LuAuSi (P-6m2), +1.5% uniaxial strain along [0001] by DFT (PBEsol) => DOS within ~0.2 eV of E_F 0.248 states/eV per atom, energy relative to the unstrained structure 1.484 meV atom⁻¹, uniaxial stress σ (positive in tension) 1.661 GPa
Zr2PtNi (Amm2) by DFT (PBEsol) => DOS within ~0.2 eV of E_F 0.622 states/eV per atom, average v_F 3.476 10⁵ m/s
SrPd2In (Pmma), -2% biaxial strain in the (001) plane by PET-MAD-S 1.6 (machine-learned potential) => volume per atom 22.3 Å³/atom
hcp Ta (P63/mmc) by optB88-vdW => DOS within ~0.2 eV of E_F 1.335 states/eV per atom
LaInS2 (R-3m), at 0.5 GPa by HSE06 hybrid DFT => volume per atom 28.7 Å³/atom
NiIr2Si2 (P-3m1) by TM => DOS within ~0.2 eV of E_F 0.549 states/eV per atom
YbMn2Sn2 (I4/mmm) by DFT (PBEsol) (remark: not the ground state) => E_form -0.12 eV per atom
Ba2CaTcO6 (I4/m) by DFT (PBEsol) (remark: without LO-TO splitting) => maximum zone-center phonon frequency (no LO-TO splitting) 782 1/cm
LiBSe2 (I-42d), -1.5% uniaxial strain along [001] by HSE06 hybrid DFT => strong-absorption onset (α = 10 μm⁻¹) 4.761 eV, reflectivity R(λ = 589 nm) 17.80 %, n at 589 nm 2.459, 589 nm extinction coefficient 0.000, n at 193 nm 3.142, 193 nm extinction coefficient 1.812
FeNi4Cu3 (P4/mmm) by MACE-MPA-0 (machine-learned potential) => E_form 0.01 eV per atom
SrGaP2O8 (C2/m) by LAK (remark: doubtful: it includes the strain energy of another functional's geometry) => E_form -2.54 eV per atom
Ir2Ag3 (R-3m) by r2SCAN meta-GGA => E_form 0.29 eV per atom